Calculated properties

## SnSc₂Ba₂Sb [P4/nmm]
r2SCAN+rVV10 results
G: 19 GPa
Young's modulus E: 49 GPa

## LuLaO₂ [R3̄m]
r2SCAN results
G: 96 GPa
Young's modulus E: 232 GPa

## Mo₇C₆ [Imm2]
PBEsol results
G: 215 GPa
Young's modulus E: 535 GPa

## MoNb₅C₆ [Cmcm]
r2SCAN results
G: 199 GPa
Young's modulus E: 494 GPa

## LiAl2SbTe2 [I-4m2]
r2SCAN+D4 results
G: 19 GPa
Young's modulus E: 48 GPa

## AuRuTa₂ [P4/nmm]
r2SCAN results
G: 80 GPa
Young's modulus E: 214 GPa

## MgAg₂GeO₄ [P2/m]
r2SCAN results
G: 49 GPa
Young's modulus E: 133 GPa

## SnZn₈S₈Cl₄ [P4̄2m]
r2SCAN+rVV10 results
G: 20 GPa
Young's modulus E: 51 GPa

## copper germanate (CuGeO₃) [P2₁/m]
r2SCAN+U+rVV10 results
G: 40 GPa
Young's modulus E: 104 GPa

## GaIn₃S₆ [I4₁/amd]
r2SCAN+rVV10 results
G: 27 GPa
Young's modulus E: 72 GPa

## Mg₃Se₂S [P3̄m1]
r2SCAN+rVV10 results
G: 51 GPa
Young's modulus E: 124 GPa

## PtGeSb [P213]
r2SCAN results
G: 10 GPa
Young's modulus E: 29 GPa

## AlZrHf₂ [I4/mmm]
r2SCAN results
G: 56 GPa
Young's modulus E: 143 GPa

## Th₂FrAs₃ [P6̄m2]
r2SCAN+rVV10 results
G: 24 GPa
Young's modulus E: 63 GPa

## Hf₂PbCs₂O₆ [I4/mmm]
r2SCAN results
G: 31 GPa
Young's modulus E: 80 GPa

## RbBaZrNbO6 [P42/mmc]
r2SCAN results
G: 110 GPa
Young's modulus E: 272 GPa

## strontium orthovanadate (Sr₃V₂O₈) [R3̄m]
r2SCAN+U results
G: 39 GPa
Young's modulus E: 102 GPa

## Co₈Ca₃Na₂Ge₈ [I4/mmm]
r2SCAN+rVV10 results
G: 53 GPa
Young's modulus E: 131 GPa

## ZrCu2Cd [Fm-3m]
r2SCAN results
G: 58 GPa
Young's modulus E: 151 GPa

## AlMn₆Si [P4/mmm]
r2SCAN results
G: 87 GPa
Young's modulus E: 213 GPa

## BeMgS₂ [I4̄2d]
r2SCAN results
G: 36 GPa
Young's modulus E: 93 GPa

## PbNb2O6 [C2/c]
r2SCAN+rVV10 results
G: 57 GPa
Young's modulus E: 146 GPa
expt.: PbNb2O6 (Amm2): Young's modulus = 45 GPa (ceramic, approximate, longitudinal direction, ultrasonic frequency)

## Ni₁₂TaSi₃ [Im3̄m]
r2SCAN results
G: 105 GPa
Young's modulus E: 275 GPa

## Ga₂La₂Sb [R3̄m]
r2SCAN results
G: 43 GPa
Young's modulus E: 104 GPa

## Al₁₂Zr₂HfC₁₂ [P3̄1m]
r2SCAN results
G: 138 GPa
Young's modulus E: 332 GPa

## GeSi₄C₅ [I4̄]
r2SCAN results
G: 194 GPa
Young's modulus E: 450 GPa

## W₃Ba₂S₈ [P321]
r2SCAN+rVV10 results
G: 24 GPa
Young's modulus E: 60 GPa

## RuNdSiF [P4/nmm]
r2SCAN results
G: 66 GPa
Young's modulus E: 166 GPa

## Al₂LiAsS₂ [Cmc2₁]
r2SCAN results
G: 28 GPa
Young's modulus E: 71 GPa

## HfBi₁₂O₂₀ [P1]
r2SCAN results
G: 27 GPa
Young's modulus E: 66 GPa

## TiNbN2 [P63/mmc]
r2SCAN results
G: 182 GPa
Young's modulus E: 456 GPa

## Zr₃ScSi₄Te₄ [P4mm]
PBEsol results
G: 56 GPa
Young's modulus E: 140 GPa